1. a-InGaZnO (In:Ga:Zn = 1:1:2), O atom (bonded to 1 Ga and 3 Zn; 3.32 Å from the defect) at an O vacancy (charge +2; the missing O was bonded to 2 In and 2 Zn; nearest metals Zn at 1.7 Å, In at 2.6 Å, Ga at 3.0 Å, Zn at 3.1 Å and Zn at 3.2 Å): DFT-r2SCAN (remark: such values missed their lab check; a learned potential made the glass; includes a lasting rearrangement of the glass) ¹⁷O C_Q 3.13 MHz, asymmetry η_Q of the quadrupole coupling tensor 0.76
2. H2Na2Pd (I4/mmm), r2SCAN-optimized geometry: DFT-PBEsol ⟨v_F⟩ 6.50 ×10⁵ m/s